- Ca2MgPt2 [C2/c]: r2SCAN abs. cross section per particle volume (small sphere in water, 400–700 nm) 25 μm²/μm³, abs. cross section per particle volume (small sphere in water, 700–1350 nm) 7.1 μm²/μm³
- Co-Pt-Zn compound CoPtZn₂ [P4/mmm]: r2SCAN abs. cross section per particle volume (small sphere in water, 400–700 nm) 16 μm²/μm³, abs. cross section per particle volume (small sphere in water, 700–1350 nm) 4.4 μm²/μm³
- GeSi₂P₄ [P4̄2m]: r2SCAN abs. cross section per particle volume (small sphere in water, 400–700 nm) 3.3 μm²/μm³, abs. cross section per particle volume (small sphere in water, 700–1350 nm) 0.93 μm²/μm³
- Ba-Sr-Ag-Al compound BaSrAg₅Al₅ [Amm2]: r2SCAN abs. cross section per particle volume (small sphere in water, 400–700 nm) 15 μm²/μm³, abs. cross section per particle volume (small sphere in water, 700–1350 nm) 5.2 μm²/μm³
- Ho-Pd-In compound Ho₂Pd₂In [P4/mbm]: r2SCAN abs. cross section per particle volume (small sphere in water, 400–700 nm) 20 μm²/μm³, abs. cross section per particle volume (small sphere in water, 700–1350 nm) 6.1 μm²/μm³
- lanthanum ruthenium germanide (La₃Ru₄Ge₄) [I4̄3m]: r2SCAN abs. cross section per particle volume (small sphere in water, 400–700 nm) 11 μm²/μm³, abs. cross section per particle volume (small sphere in water, 700–1350 nm) 4.9 μm²/μm³
- tungsten cobalt boride (WCo₂B₄) [Immm]: r2SCAN abs. cross section per particle volume (small sphere in water, 400–700 nm) 13 μm²/μm³, abs. cross section per particle volume (small sphere in water, 700–1350 nm) 3.9 μm²/μm³
- Y5MgAl3 [P63/mcm]: r2SCAN abs. cross section per particle volume (small sphere in water, 400–700 nm) 20 μm²/μm³, abs. cross section per particle volume (small sphere in water, 700–1350 nm) 5.8 μm²/μm³
- Zr-Pd-Ag-Zn compound ZrPdAgZn [F4̄3m]: r2SCAN abs. cross section per particle volume (small sphere in water, 400–700 nm) 18 μm²/μm³, abs. cross section per particle volume (small sphere in water, 700–1350 nm) 8.6 μm²/μm³
- CaLaAg4 [Imm2]: r2SCAN abs. cross section per particle volume (small sphere in water, 400–700 nm) 31 μm²/μm³, abs. cross section per particle volume (small sphere in water, 700–1350 nm) 5.1 μm²/μm³
- tungsten manganese boride (W₂MnB₂) [Immm]: r2SCAN abs. cross section per particle volume (small sphere in water, 400–700 nm) 13 μm²/μm³, abs. cross section per particle volume (small sphere in water, 700–1350 nm) 4.6 μm²/μm³
- Co3Ga [P63/mmc]: r2SCAN abs. cross section per particle volume (small sphere in water, 400–700 nm) 18 μm²/μm³, abs. cross section per particle volume (small sphere in water, 700–1350 nm) 4.1 μm²/μm³
- Sc-Rh-Ga compound Sc₂RhGa [P4/mmm]: r2SCAN abs. cross section per particle volume (small sphere in water, 400–700 nm) 17 μm²/μm³, abs. cross section per particle volume (small sphere in water, 700–1350 nm) 5.3 μm²/μm³
- Pd₂AsO₆ [P4₂/mnm]: r2SCAN abs. cross section per particle volume (small sphere in water, 400–700 nm) 15 μm²/μm³, abs. cross section per particle volume (small sphere in water, 700–1350 nm) 10 μm²/μm³
- zirconium carbide (Zr₈C₅) [R3̄m]: r2SCAN abs. cross section per particle volume (small sphere in water, 400–700 nm) 16 μm²/μm³, abs. cross section per particle volume (small sphere in water, 700–1350 nm) 7.3 μm²/μm³
- Ba-Zn-Ga-Al compound BaZn₂GaAl [I4mm]: r2SCAN abs. cross section per particle volume (small sphere in water, 400–700 nm) 15 μm²/μm³, abs. cross section per particle volume (small sphere in water, 700–1350 nm) 7.9 μm²/μm³
- YIrZn [Cmcm]: r2SCAN abs. cross section per particle volume (small sphere in water, 400–700 nm) 17 μm²/μm³, abs. cross section per particle volume (small sphere in water, 700–1350 nm) 5.2 μm²/μm³
- lanthanum copper nitride (La₃CuN) [P4/mbm]: r²SCAN+rVV10 abs. cross section per particle volume (small sphere in water, 400–700 nm) 27 μm²/μm³, abs. cross section per particle volume (small sphere in water, 700–1350 nm) 6.8 μm²/μm³
- ordered Zr₀.₅Ti₀.₅Co₂ [F4̄3m]: r2SCAN abs. cross section per particle volume (small sphere in water, 400–700 nm) 11 μm²/μm³, abs. cross section per particle volume (small sphere in water, 700–1350 nm) 3.6 μm²/μm³
- In-Ga-Sn compound In₅Ga₂Sn₄ [C2/m]: r2SCAN abs. cross section per particle volume (small sphere in water, 400–700 nm) 4.8 μm²/μm³, abs. cross section per particle volume (small sphere in water, 700–1350 nm) 1.3 μm²/μm³
- strontium gallium arsenide (SrGaAs) [Pnma]: r²SCAN+rVV10 abs. cross section per particle volume (small sphere in water, 400–700 nm) 9.4 μm²/μm³, abs. cross section per particle volume (small sphere in water, 700–1350 nm) 4.8 μm²/μm³
- CuNb₂C MAX phase: r2SCAN abs. cross section per particle volume (small sphere in water, 400–700 nm) 12 μm²/μm³, abs. cross section per particle volume (small sphere in water, 700–1350 nm) 5.6 μm²/μm³
- Ca-Ni-Ga compound CaNi₄Ga₂ [P4₂/mnm]: r2SCAN abs. cross section per particle volume (small sphere in water, 400–700 nm) 20 μm²/μm³, abs. cross section per particle volume (small sphere in water, 700–1350 nm) 4.6 μm²/μm³
- scandium rhodium phosphide (ScRhP) [P2₁/m]: r2SCAN abs. cross section per particle volume (small sphere in water, 400–700 nm) 11 μm²/μm³, abs. cross section per particle volume (small sphere in water, 700–1350 nm) 5.7 μm²/μm³